r²SCAN predicts that the lanthanum osmium silicide La₄OsSi (P2₁/m) has a magnetic moment of 0.0 μB per atom.